Simulation summary

CuAsTe (Pnma) | r²SCAN | G-modulus: 23 GPa | Young modulus: 61 GPa
double perovskite Ba2MnMoO6 (Fm-3m) | Boltzmann equation in the hybrid HSE06 | HSE06 average phonon linewidth-to-frequency ratio at 300 K: 3.2 %
monoclinic ordered ZnTe0.5S0.5 (Cm) | r²SCAN | formation enthalpy: -0.72 eV atom⁻¹
orthorhombic Nb3Ti2B6 (Cmmm) | phonons alone in r²SCAN, at 300 K | electron mean free path λ at 300 K (r2SCAN, with any SOC correction): 18.7 nm | ρ_ph(300 K): 11.89 μΩ·cm
trigonal Zr3LiTe6 (P-3m1) | the Boltzmann equation for a metal (r²SCAN, scaled by Ziman's formula, with PBEsol's spin-orbit correction) | phonon contribution to the resistivity at 77 K from Ziman's formula with the r2SCAN functional and any spin-orbit coupling (SOC) correction: 29.24 μΩ·cm
BeSiSbP (Cc), (20-1) surface | r²SCAN | surface energy σ: 0.94 J m⁻²
CuScAs2O7 (C2) | r²SCAN (remark: without LO-TO splitting) | highest Γ-point phonon frequency: 930 cm-1
tetragonal ordered CdSn0.5Ge0.5P2 (I-4) | HSE06 | calculated energy gap: 1.40 eV
tetragonal MnLi3O3 (P4_2/mnm) | HSE06 | calculated minimum direct band gap: 4.03 eV
tetragonal TlPd6Mn (I4mm) | r²SCAN | formation enthalpy: -0.29 eV atom⁻¹
hexagonal In2SrAs2 (P6_3/mmc) | r²SCAN+rVV10 | G-modulus: 33 GPa | Young modulus: 82 GPa
(110) orthorhombic SnInCuSe4 surface (Imma) | r²SCAN | surface energy σ: 0.29 J m⁻²
(20-1) monoclinic Ga3AsTe2Se surface (Cm) | r²SCAN+rVV10 | surface energy σ: 0.56 J m⁻²
hexagonal Zr2CSb (P6_3/mmc) | the Boltzmann equation for a metal (r²SCAN, scaled by Ziman's formula, with PBEsol's spin-orbit correction) | phonon contribution to the resistivity at 77 K from Ziman's formula with the r2SCAN functional and any spin-orbit coupling (SOC) correction: 4.21 μΩ·cm
rhombohedral VTaC2 (R-3m) | PBEsol | G-modulus: 232 GPa | Young modulus: 563 GPa
(10-12) trigonal NbTi4Ge3 surface (P-31m) | r²SCAN | work function: 4.23 eV